[r2SCAN] AmVO4 in Fddd: electron effective mass = 27.00 electron masses
[r2SCAN+rVV10 shifted to the HSE06 gap] CrCs2NiS4 in Fddd, No. 70: refractive index at 589 nm (along a) = 4.34, refractive index at 589 nm (along b) = 2.05, refractive index at 589 nm (along c) = 2.16
[r2SCAN] Cs2AlF5 in Pmn21: bulk over shear modulus = 2.37, longitudinal sound speed = 3.05 km/s, transverse sound speed = 1.58 km/s, mean sound speed = 1.77 km/s, Debye temperature = 197 K, minimum lattice thermal conductivity = 0.48 W/(m K)
[r2SCAN] Al5Ir4Rh in P4/mmm, No. 123: nearest neighbours (Rh–Al) = 2.57 Å, nearest neighbours (Ir–Al) = 2.59 Å